compound & system & method & remark & result \\
\hline
bare (110) face of GaAs & O atom (bonded to O, and to 2 Ga of the surface) of intact adsorbed O3, coverage 0.74 × 10¹⁴ cm⁻² & PBEsol ΔSCF on r2SCAN+rVV10 geometries & its lab check passed, but had no case like this; at best metastable, as a reacted form is lower; a bond of the surface opens; less sure, as electrons probably drifted into a level that the hole pulls down & binding energy E$_{b}$ of the oxygen 1s level with respect to the vacuum level of the surface without adsorbates (calibrated to one measured line) 536.65 eV \\
hydroxylated monoclinic HfO2(-111), with 2.3 terminal OH, 2.3 bridging OH and 2.3 H2O per nm² & surface O atom (bonded to 2 H and Hf; donating an H bond to Cl, donating an H bond to O; 0.3 Å below the adsorbate-free surface's top heavy atom) beside reacted Si2Cl6 (split into Cl4Si2 (on O) and 2 × Cl (on Hf)), coverage 0.76 per nm² & HSE06 ΔSCF on r2SCAN+rVV10 geometries & its lab check passed, but had no case like this; other products may be lower & binding energy E$_{b}$ of the oxygen 1s level with respect to the vacuum level of the surface without adsorbates (calibrated to one measured line) 538.63 eV; O 1s chemical shift referenced to the substrate's own O 1s line 3.91 eV \\
C-type (bixbyite) In$_{2}$O$_{3}$(111) without adsorbates & O atom (bonded to H and C, and to In of the surface; donating an H bond to O) of intact adsorbed iPrOH, coverage 0.56 × 10¹⁴ cm⁻² & PBEsol ΔSCF on r2SCAN+rVV10 geometries & - & binding energy E$_{b}$ of the oxygen 1s level with respect to the vacuum level of the surface without adsorbates (calibrated to one measured line) 537.91 eV; O 1s chemical shift referenced to the substrate's own O 1s line 2.80 eV \\
low-cristobalite SiO$_{2}$ (101) facet terminated by single silanols at 4.9/nm² & surface O atom (bonded to H and Si, and to Co of the adsorbate; level with the adsorbate-free surface's top heavy atom) beside the adsorbed product of the step O-Co(C5H5)* + HCOOH → O-Co(O2CH)* + CpH (earlier: CoCp2 binds at O-H and loses Cp as CpH), coverage 0.61 × 10¹⁴ cm⁻² & PBEsol ΔSCF on r2SCAN+rVV10 geometries & its lab check passed, but had no case like this; the product may have lower forms & binding energy E$_{b}$ of the oxygen 1s level with respect to the vacuum level of the surface without adsorbates (calibrated to one measured line) 539.47 eV; O 1s chemical shift referenced to the substrate's own O 1s line 1.53 eV \\
ZrO$_{2}$(-111) (monoclinic, clean surface) & surface O atom (bonded to 3 Zr, and to Si of the adsorbate; 0.7 Å below the adsorbate-free surface's top heavy atom) beside intact adsorbed SiH2(NEt2)2, coverage 0.75 × 10¹⁴ cm⁻² & r2SCAN ΔSCF on r2SCAN+rVV10 geometries & its lab check passed, but had no case like this & binding energy E$_{b}$ of the oxygen 1s level with respect to the vacuum level of the surface without adsorbates (calibrated to one measured line) 535.78 eV; O 1s chemical shift referenced to the substrate's own O 1s line 0.63 eV; O 1s BE shift from the substrate line (initial-state part only) 0.22 eV; ΔBE_final(O 1s) vs. substrate peak 0.41 eV \\
bare 4H-SiC(11-20) & O atom (in C5H7O2; bonded to C, and to Si of the surface; one of 2 alike) of reacted acetylacetone (enol) (split into C5H7O2 (on C and Si) and H (on C)), coverage 0.93 × 10¹⁴ cm⁻² & PBEsol ΔSCF on r2SCAN+rVV10 geometries & other products may be lower & binding energy E$_{b}$ of the oxygen 1s level with respect to the vacuum level of the surface without adsorbates (calibrated to one measured line) 536.88 eV \\
Pt(111) (clean surface) & O atom (bonded to C, and to Pt of the surface; accepting an H bond from O) of intact adsorbed hexafluoroacetylacetone (enol), coverage 0.94 × 10¹⁴ cm⁻² & PBEsol ΔSCF on r2SCAN+rVV10 geometries & its lab check passed, but had no case like this & O 1s binding energy (referenced to the Fermi level, calibrated to one measured line) 530.42 eV \\
AlN(0001), with OH on three in four of the top Al atoms and H2O on the rest & surface O atom (bonded to 2 H and Al; donating an H bond to Cl, donating an H bond to O; level with the adsorbate-free surface's top heavy atom) beside intact adsorbed AlCl3, coverage 1.00 per nm² & r2SCAN ΔSCF on r2SCAN+rVV10 geometries & its lab check passed, but had no case like this; the slab has an unscreened polarization field; the surface is metastable, as it has a lower form; the slab's own field lowers the top's lines by roughly 0.55 eV against the substrate's; a bond of the surface opens & binding energy E$_{b}$ of the oxygen 1s level with respect to the vacuum level of the surface without adsorbates (calibrated to one measured line) 537.80 eV \\
surface-hydroxylated anatase TiO$_{2}$(001) (4.7 OH_t/nm²) & surface O atom (bonded to 2 Ti, and to Mo of the adsorbate; 1.1 Å below the adsorbate-free surface's top heavy atom) beside the adsorbed product of the step O-H* + MoO2Cl2 → O-MoO2Cl* + HCl, coverage 0.78 × 10¹⁴ cm⁻² & PBEsol ΔSCF on r2SCAN+rVV10 geometries & its lab check passed, but had no case like this; the real surface's full reconstruction is left out; the product may have lower forms & binding energy E$_{b}$ of the oxygen 1s level with respect to the vacuum level of the surface without adsorbates (calibrated to one measured line) 536.12 eV; O 1s chemical shift referenced to the substrate's own O 1s line 0.44 eV \\
amorphous HfO2 between TaN(001) electrodes with 4.8 more O per nm² & O atom (bonded to 1 Al at 1.78 Å and 2 Hf at 2.03 to 2.15 Å; bonded to the added Al; 1.7 Å into the amorphous HfO2 from the electrode's outer plane) at Al on Ta's site (in the electrode's outer plane) in a stack & PBEsol ΔSCF on r2SCAN geometries & atoms' shifts narrowly missed their lab check; one small model of the interface; the stack has a lower, rebuilt form; the oxide's binding energies are probably too high & O 1s BE (vs. E$_{F}$, calibrated to one measured line) 531.13 eV \\
bare a-Al$_{2}$O$_{3}$ & surface O atom (bonded to 3 Al; 2.8 Å below the adsorbate-free surface's top heavy atom) beside intact adsorbed pyridine, coverage 0.90 × 10¹⁴ cm⁻² & HSE06 ΔSCF on r2SCAN+rVV10 geometries & one small patch, and a learned potential made the glass; a bond of the surface opens & binding energy E$_{b}$ of the oxygen 1s level with respect to the vacuum level of the surface without adsorbates (calibrated to one measured line) 536.37 eV; O 1s chemical shift referenced to the substrate's own O 1s line -0.46 eV \\
p(2×2) asymmetric-dimer phase of clean Si$_{0.5}$Ge$_{0.5}$(100) & O atom (bonded to H and C) of intact adsorbed acetylacetone (enol), coverage 0.82 × 10¹⁴ cm⁻² & HSE06 ΔSCF on r2SCAN+rVV10 geometries & one random arrangement of the alloy & binding energy E$_{b}$ of the oxygen 1s level with respect to the vacuum level of the surface without adsorbates (calibrated to one measured line) 536.93 eV \\
(2×1)-reconstructed Si(100) surface with each dimer atom capped by one F & O atom (in CO2; bonded to C, and to Si of the surface) of reacted CO2 (inserted into a surface Si-Si bond), coverage 0.85 × 10¹⁴ cm⁻² & HSE06 ΔSCF on r2SCAN+rVV10 geometries & other products may be lower & binding energy E$_{b}$ of the oxygen 1s level with respect to the vacuum level of the surface without adsorbates (calibrated to one measured line) 538.39 eV \\
fluorinated wurtzite ZnO(10-10), with 11.9 F per nm² & surface O atom (bonded to 3 Zn, and to Xe of the adsorbate; 1.4 Å below the adsorbate-free surface's top heavy atom) beside reacted XeF2 (split into FXe (on O) and F (on Zn)), coverage 0.75 per nm² & r2SCAN ΔSCF on r2SCAN+rVV10 geometries & its lab check passed, but had no case like this; the surface is metastable, as it has a lower form; other products may be lower & binding energy E$_{b}$ of the oxygen 1s level with respect to the vacuum level of the surface without adsorbates (calibrated to one measured line) 537.51 eV; O 1s chemical shift referenced to the substrate's own O 1s line 0.33 eV; O 1s BE shift from the substrate line (initial-state part only) 0.38 eV; ΔBE_final(O 1s) vs. substrate peak -0.05 eV \\
bare (100) face of TiN & O atom (in C6H5CoO; bonded to C, and to Ti of the surface) of the adsorbed product of the step CoCp(CO)2 → Co(C5H5)(CO)* + CO*, coverage 0.86 × 10¹⁴ cm⁻² & r2SCAN ΔSCF on r2SCAN+rVV10 geometries & its lab check passed, but had no case like this; the product may have lower forms & O 1s binding energy (referenced to the Fermi level, calibrated to one measured line) 532.22 eV \\
hydroxylated hexagonal La2O3(0001), with 10.0 OH per nm² & surface O atom (bonded to H and 2 La, and to Zr of the adsorbate; donating an H bond to O; 0.1 Å below the adsorbate-free surface's top heavy atom) beside the adsorbed product of the step O-H* + O-Zr(C5H5)(NMe2)2* → (O)2Zr(C5H5)(NMe2)* + HNMe2 (earlier: ZrCp(NMe2)3 binds at O-H and loses NMe2 as HNMe2), coverage 0.83 per nm² & r2SCAN ΔSCF on r2SCAN+rVV10 geometries & its lab check passed, but had no case like this; one of several forms of this termination; the surface is metastable, as it has a lower form; the product may have lower forms; a little less sure, as it converged slowly & binding energy E$_{b}$ of the oxygen 1s level with respect to the vacuum level of the surface without adsorbates (calibrated to one measured line) 534.63 eV \\
monoclinic HfO2(001) between Ti3AlC(001) electrodes & O atom (bonded to 2 Hf at 1.92 to 2.12 Å and 1 Mg at 1.95 Å; bonded to the added Mg; 3.4 Å into the monoclinic HfO2(001) from the electrode's outer plane) at Mg on Hf's site (2.9 Å into the monoclinic HfO2(001) from the electrode's outer plane) in a stack & PBEsol ΔSCF on r2SCAN geometries & atoms' shifts narrowly missed their lab check; one small model of the interface; the stack's own moments are left out; the oxide's binding energies are probably too high & O 1s BE (vs. E$_{F}$, calibrated to one measured line) 531.12 eV \\
bare (010)-oriented β-Ga$_{2}$O$_{3}$ surface & O atom (in ClMoO2; bonded to Mo) of reacted MoO2Cl2 (split into ClMoO2 (on Ga and O) and Cl (on Ga)), coverage 0.73 × 10¹⁴ cm⁻² & PBEsol ΔSCF on r2SCAN+rVV10 geometries & its lab check passed, but had no case like this; the surface is metastable, as it has a lower form; other products may be lower; less sure, as electrons probably drifted into a level that the hole pulls down & binding energy E$_{b}$ of the oxygen 1s level with respect to the vacuum level of the surface without adsorbates (calibrated to one measured line) 536.88 eV; O 1s chemical shift referenced to the substrate's own O 1s line 0.45 eV \\
a-Ta$_{2}$O$_{5}$ (4.7 OH/nm²) & surface O atom (bonded to 2 Ta, and to Ta of the adsorbate; 1.9 Å below the adsorbate-free surface's top heavy atom) beside the adsorbed product of the step O-H* + O-Ta(NMe2)4* → (O)2Ta(NMe2)3* + HNMe2 (earlier: Ta(NMe2)5 binds at O-H and loses NMe2 as HNMe2), coverage 0.79 × 10¹⁴ cm⁻² & PBEsol ΔSCF on r2SCAN+rVV10 geometries & its lab check passed, but had no case like this; one small patch, and a learned potential made the glass; the surface is metastable, as it has a lower form; the product may have lower forms & binding energy E$_{b}$ of the oxygen 1s level with respect to the vacuum level of the surface without adsorbates (calibrated to one measured line) 535.73 eV; O 1s chemical shift referenced to the substrate's own O 1s line 0.39 eV \\
bare (110) face of InAs & O atom (in CH3O; bonded to C, and to In of the surface) of the adsorbed product of the step MeOH → OMe* + H* (MeOH dissociates at a bond to H), coverage 0.64 × 10¹⁴ cm⁻² & HSE06 ΔSCF on r2SCAN+rVV10 geometries & its lab check passed, but had no case like this; the product may have lower forms & binding energy E$_{b}$ of the oxygen 1s level with respect to the vacuum level of the surface without adsorbates (calibrated to one measured line) 534.35 eV \\
HfO$_{2}$ (amorphous) contacted on both sides by TiN(001) & O atom (bonded to 3 Hf at 2.01 to 2.20 Å; 3.1 Å from the defect's centre; 4.3 Å into the amorphous HfO2 from the electrode's outer plane) at interstitial N (2.2 Å into the amorphous HfO2 from the electrode's outer plane) in a stack & r2SCAN ΔSCF & atoms' shifts narrowly missed their lab check; one small model of the interface; the stack has a lower, rebuilt form; includes a wider rearrangement of the stack; the oxide's binding energies are probably too high & O 1s BE (vs. E$_{F}$, calibrated to one measured line) 530.44 eV \\
hydroxylated rutile-phase SnO$_{2}$(110) with 4.7 on-top OH and 4.7 bridging OH per square nanometre & O atom (in C2H3O2; bonded to C; accepting an H bond from O) of the adsorbed product of the step OH* + AcOH → OAc* + H2O, coverage 0.78 × 10¹⁴ cm⁻² & HSE06 ΔSCF on r2SCAN+rVV10 geometries & its lab check passed, but had no case like this; the product may have lower forms & binding energy E$_{b}$ of the oxygen 1s level with respect to the vacuum level of the surface without adsorbates (calibrated to one measured line) 537.04 eV; O 1s chemical shift referenced to the substrate's own O 1s line 1.01 eV \\
GaN(0001), with OH on three in four of the top Ga atoms and H2O on the rest & O atom (in C5HF6O2, which has no bond to the surface; bonded to C; accepting 2 H bonds from O; one of 2 alike) of reacted hexafluoroacetylacetone (enol) (split into C5HF6O2 (with no bond to the surface) and H (on O)), coverage 0.95 per nm² & PBEsol ΔSCF on r2SCAN+rVV10 geometries & its lab check passed, but had no case like this; the slab has an unscreened polarization field; the surface is metastable, as it has a lower form; the slab's own field lowers the top's lines by roughly 0.2 eV against the substrate's; other products may be lower & binding energy E$_{b}$ of the oxygen 1s level with respect to the vacuum level of the surface without adsorbates (calibrated to one measured line) 536.49 eV \\
HfO2/SiO2 on Si0.5Ge0.5(001) strained to Si & mean line of the regular O atoms inside the amorphous SiO2 on the channel's lower face in a stack & HSE06 ΔSCF & one small model of the interface; the alloy is an ordered stand-in; includes this model's interface dipole & oxygen 1s core-electron binding energy (ref. Si$_{0.5}$Ge$_{0.5}$ VBM, single-line experimental calibration) 532.51 eV \\
bare Cu(100) & O atom (in C5O5W; bonded to C; one of 5 alike) of reacted W(CO)6 (split into C5O5W (on Cu) and CO (on Cu)), coverage 0.99 per nm² & PBEsol ΔSCF on r2SCAN+rVV10 geometries & its lab check passed, but had no case like this; other products may be lower & O 1s binding energy (referenced to the Fermi level, calibrated to one measured line) 532.12 eV \\
bare (111) face of Cu$_{2}$O & surface O atom (bonded to 2 Cu, and to Si of the adsorbate; 0.3 Å above the adsorbate-free surface's top heavy atom) beside reacted SiH3(NiPr2) (split into C6H16NSi (on Cu and O) and H (on Cu)), coverage 0.81 × 10¹⁴ cm⁻² & HSE06 ΔSCF on r2SCAN+rVV10 geometries & its lab check passed, but had no case like this; another termination may be more stable; the surface is metastable, as it has a lower form; includes a rearrangement of the slab; other products may be lower & binding energy E$_{b}$ of the oxygen 1s level with respect to the vacuum level of the surface without adsorbates (calibrated to one measured line) 536.24 eV; O 1s chemical shift referenced to the substrate's own O 1s line 0.57 eV \\
Co(0001) (clean surface) & O atom (bonded to H and C, and to Co of the surface) of intact adsorbed BuOH, coverage 1.19 × 10¹⁴ cm⁻² & r2SCAN ΔSCF on r2SCAN+rVV10 geometries & its lab check passed, but had no case like this & O 1s binding energy (referenced to the Fermi level, calibrated to one measured line) 533.03 eV \\
bare NiSi(010), in the setting Pnma, whose b is the shortest axis & O atom (bonded to C and Ti, and to Si of the surface; one of 3 alike) of intact adsorbed Ti(OMe)4, coverage 0.89 per nm² & r2SCAN ΔSCF on r2SCAN+rVV10 geometries & its lab check passed, but had no case like this; the thin slab distorts; the surface is metastable, as it has a lower form; partly dissociated, with a bond stretched by over 18% & O 1s binding energy (referenced to the Fermi level, calibrated to one measured line) 532.78 eV \\
(2×1)-reconstructed Ge(100) surface with each dimer atom capped by one H & O atom (in HO3; bonded to O, and to Ge of the surface) of reacted O3 (turned into HO3 (with H from the slab, on Ge)), coverage 0.78 × 10¹⁴ cm⁻² & r2SCAN ΔSCF on r2SCAN+rVV10 geometries & other products may be lower; less sure, as electrons probably drifted into a level that the hole pulls down & binding energy E$_{b}$ of the oxygen 1s level with respect to the vacuum level of the surface without adsorbates (calibrated to one measured line) 536.51 eV \\
a-InGaZnO$_{4}$ (6.9 OH/nm²) & surface O atom (bonded to 2 Ga; 1.0 Å below the adsorbate-free surface's top heavy atom) beside the adsorbed product of the step O-H* + O-Ta(NMe2)4* → (O)2Ta(NMe2)3* + HNMe2 (earlier: Ta(NMe2)5 binds at O-H and loses NMe2 as HNMe2), coverage 0.86 × 10¹⁴ cm⁻² & r2SCAN ΔSCF on r2SCAN+rVV10 geometries & its lab check passed, but had no case like this; one small patch, and a learned potential made the glass; the surface is metastable, as it has a lower form; the product may have lower forms & binding energy E$_{b}$ of the oxygen 1s level with respect to the vacuum level of the surface without adsorbates (calibrated to one measured line) 534.97 eV; O 1s chemical shift referenced to the substrate's own O 1s line 0.42 eV; O 1s BE shift from the substrate line (initial-state part only) 0.04 eV; ΔBE_final(O 1s) vs. substrate peak 0.38 eV \\